- 2H-WSe₂, complex of a Mo atom occupying a W lattice site and a P atom occupying a Se lattice site (Mo_W–P_Se), 2H structure with measured lattice constants, Cs-symmetric defect in charge state 0: PBEsol mean distance from P to 2 W neighbours (for the defect's P) 2.407 Å